Simulation summary

We ran HSE06 with spin–orbit coupling on sample 1 of the contact of amorphous Zr0.50Si0.50 on silicon with Si replaced by Al at plane 2, site 3 (4 Si neighbours) and found that its segregation energy with respect to a bulk site is -0.73 eV and its ΔΦBn is 0.343 eV.
We ran DFT-r2SCAN on S at film void site 3 (neighbors Ti ×2, Ge ×2, Si ×2) in a-Ti0.50(Si,Ge)0.50/Si0.5Ge0.5 contact stack sample #17 and found that its dopant-induced volume change is 2.02 Å3, its residual ΔE after dopant removal is 0.00070 eV and its abs(ΔV) remaining after removal of the dopant is 0.17 Å3.
We ran HSE06 (VASP, on relaxed structures) on Si hopping along Si⁰-Si²⁺-O at a Si(001)/SiO2 interface, model A (entry 20: Si-Si 2.36 Å, Si-O-Si 139°) and found that its formation energy E_f relative to the atom in bulk crystalline Si is 4.14 eV.
We ran r2SCAN (VASP, relaxed, arrangements: 3) on boron moving across linkage 27 (Si²⁺-O-Si⁴⁺, bond angle of 161 degrees) at the interface between Si(001) and SiO2 (model A, system charge +1) and found that its formation energy relative to the equally charged host, with the atom's chemical potential taken in crystalline Si is 1.73 eV.
When Sb for Si in plane 1 (site 1, with 4 Si as neighbours) at a contact of amorphous Pt0.50Si0.50 on Si, sample 1 is calculated with HSE06 (VASP, unrelaxed, k points: 2, spin orbit: False), the segregation energy with respect to a bulk site is -1.09 eV and the ΔΦBn is -0.439 eV.
We ran LDA (VASP, on a learned potential's structure, mesh ang: 44) on the clean Σ5(210) Mo GB and found that its interfacial energy of the grain boundary is 2.154 J m-2.
We ran DFT-r2SCAN on sample 26 of the contact of amorphous Ti0.50Si0.50 on silicon with Si replaced by B at plane 2, site 1 (4 Si neighbours) and found that its dopant-induced volume change is -12.5 Å3, its residual ΔE after dopant removal is 0.0017 eV and its abs(ΔV) remaining after removal of the dopant is 0.17 Å3.
When a-Ti0.33(Si,Ge)0.67/Si0.5Ge0.5 contact sample #2 with P_Ge at film site #1 (1 Ti + 4 Ge coordination) is calculated with HSE06 with spin–orbit coupling, the segregation energy with respect to a bulk site is -1.07 eV and the ΔΦBn is -0.134 eV.
We ran r2SCAN (CP2K, on a learned potential's structure, repeats: 2x2x1) on O migration along the Si⁰–Si²⁺–O path at the Si(001)/SiO2 interface under +3.0% strain (model A, entry 30, Si–Si bond length 2.39 Å, Si–O–Si angle 141°) and found that its energy difference for the hop (final minus initial) is 4.92 eV.
When a Σ5(210) grain boundary in Cu with C in hole 2 and S for its roomy atom is calculated with LDA (CP2K, on a learned potential's structure), the resistance-area product is 0.81 fΩ m².
We ran BEEF-vdW (Quantum ESPRESSO) on O2 on Rh(111) precovered with 3/4 ML O and found that its Ea for O2 dissociation is 1.17 eV, its O2 dissociative adsorption energy E_ads is -0.59 eV and its φ of the starting surface before O2 is added is 6.85 eV.
We ran DFT-r2SCAN on a Σ3(111) grain boundary in copper with oxygen segregated to interstitial site 3, in a 3-fold cell and found that its segregation energy per defect is -0.23 eV, its interfacial energy of the grain boundary is -0.19 J m-2, its excess volume Vex is 0.589 Å and its resistance-area product is 1.906 fΩ m².
When O/Ir(111) after exposure to 1 L of O2 at 450 K is calculated with the mean of r2SCAN and BEEF-vdW, the differential adsorption energy ΔE_diff of the last O adatoms is -1.60 eV and the average O adsorption energy is -1.62 eV.
We ran the mean of r2SCAN and BEEF-vdW on O* on the Pd(111)-supported Pt monolayer with +5% applied strain and found that its Ead of O at 1/4 ML coverage is -1.61 eV, its work function at 1/4 ML relative to the clean surface is 0.10 eV and its E(swapped) − E(unswapped) for the top two layers under oxygen is -0.064 eV atom⁻¹.
We ran HSE06 (VASP, on a learned potential's structure, coarse mesh) on a Σ17(530) grain boundary in Cu with S for its tight atom and found that its segregation energy per defect is -1.23 eV and its interfacial energy of the grain boundary is 0.28 J m-2.
When C for Si in plane 1 (site 2, with 2 Ti, 2 Ge and 1 Si as neighbours) at a contact of amorphous Ti0.50(Si,Ge)0.50 on Si0.5Ge0.5, sample 13 is calculated with DFT-r2SCAN, the dopant-induced volume change is -7.34 Å3, the residual ΔE after dopant removal is 0.00016 eV and the abs(ΔV) remaining after removal of the dopant is 0.072 Å3.
When sample 14 of the contact of amorphous Ti0.50Si0.50 on silicon with Si replaced by Sn at plane 3, site 1 (4 Si neighbours) is calculated with HSE06 with spin–orbit coupling (remark: the film changed), the segregation energy with respect to a bulk site is -0.25 eV and the ΔΦBn is -0.015 eV.
We ran r2SCAN (VASP, unrelaxed, k points: 3) on P for Si in plane 1 (site 5, with 1 Ti and 4 Si as neighbours) at a contact of amorphous Ti0.50Si0.50 on Si, wide sample 6 and found that its segregation energy with respect to a bulk site is -0.4 eV and its ΔΦBn is -0.089 eV.
We ran DFT-r2SCAN on the As_Si defect with 4 Ti and 3 Si in its coordination shell at site 6 in plane 1 of the Si/a-Ti0.50Si0.50 junction (wide sample 4) and found that its dopant-induced volume change is 2.62 Å3, its residual ΔE after dopant removal is 0.016 eV and its abs(ΔV) remaining after removal of the dopant is 0.88 Å3.
We ran RPA (VASP, k points: 12) on oxygen on a monolayer of Tc on Pd(111) at +2% strain and found that its Ead of O at 1/4 ML coverage is -3.85 eV.
When a -4.2% strained Ir/Ir/Ru(0001) slab with adsorbed O atoms is calculated with r2SCAN (VASP, free layers: 2, k points: 12, layers: 4, spin orbit: False), the Ead of O at 1/4 ML coverage is -1.52 eV and the perpendicular O vibrational frequency at 1/4 ML is 569 cm⁻¹.
We ran r2SCAN (our DFT code, free layers: 2, k points: 18, layers: 4) on oxygen on a monolayer of Re on Tc on Re(0001) at -2% strain and found that its Ead of O at 1/4 ML coverage is -3.66 eV and its work function at 1/4 ML relative to the clean surface is 0.09 eV.
We ran HSE06 (VASP, layers: 4) on O2 on 1 ML Rh/Ir(111) (clean surface) and found that its Ea for O2 dissociation is 0.00 eV and its O2 dissociative adsorption energy E_ads is -3.74 eV.
We ran DFT-r2SCAN on the S-doped W Σ3(111) grain boundary (interstitial site 1) and found that its excess volume Vex is 0.912 Å and its resistance-area product is 1.721 fΩ m².